amorphous Ta2O5 with 4.7 OH per nm², reaction O-H* + O-AlEt2* → (O)2AlEt* + C2H6 (later ligand exchange; following O-H* + AlEt3 → O-AlEt2* + C2H6; the grafted Al is bonded to one O and one OH of the surface), 1.27 nm² cell by r2SCAN+rVV10 (remark: this method missed its lab check on barriers; one patch of a glass that a learned potential made) → E_act 0.99 eV, reverse activation barrier measured from the adsorbed final state 1.65 eV
amorphous 3:1:2 indium-gallium-zinc oxide, In atom (bonded to 6 O; 3.72 Å from the defect) at an O vacancy with one H 2.3 Å away (charge -1; as H on metal; the missing O was bonded to 3 In and 1 Ga; the metals nearest to the vacant site are Ga at 1.8 Å, In at 2.1 Å, In at 2.3 Å, In at 2.7 Å and Zn at 3.0 Å) by LAK on r2SCAN geometries (remark: such values missed their lab check, which had only other elements; a learned potential made the glass; the structure isn't a minimum in HSE06; it may ionize in a larger cell; metals trap two of the electrons, and in HSE06 such forms are almost never as stable as charge +1) → indium-115 quadrupolar coupling C_Q -293 MHz